Formula, Symmetry, Method, Remark, ΔEf [eV per atom]
HfNb2N, "P4/nmm, #129", AM05, doubtful: it includes the strain energy of another functional's geometry, -0.85
RbCd4P2As, "P4/mmm, #123", DFT-HSE06, -, -0.26
VMoGe4, "C2/m, #12", DFT-PBEsol, -, -0.24
Ni2WCu, "P4/mmm, #123", rMS-RPBEl, -, 0.02
BaTeSe2, "P4mm, #99", WC, doubtful: it includes the strain energy of another functional's geometry, -1.05
W3Te4, "P6_3/m, #176", DFT-PBEsol, -, 0.23
MgHg2Zn5Te8, "P3m1, #156", PET-OMAD-S+D3(BJ) (machine-learned potential), -, -0.28
InGaSSe, "Cm, #8", r²SCAN+D3(BJ), -, -0.66
Zn7S2Te5, "R3m, #160", DFT-r2SCAN, -, -0.62
ScNiAl, "P6_3/mmc, #194", WC, doubtful: it includes the strain energy of another functional's geometry, -0.58
VPd, Pmma, RPA@r²SCAN, doubtful: it includes the strain energy of another functional's geometry, -0.24
Zn2Sn2AsBiSb2, C2, DFT-HSE06, doubtful: it includes the strain energy of another functional's geometry, -0.11
NbHf2SiC4, "P3m1, #156", DFT-HSE06, -, -0.10
Sr2ZnO2ClBr, "I4mm, #107", SevenNet-l3i5+D3(BJ) (machine-learned potential), -, -2.35
Ba3B2Ti3O12, "P-62m, #189", SevenNet-0 (machine-learned potential), -, -2.99
TiNb5N6, "R32, #155", DFT-r2SCAN, -, -1.37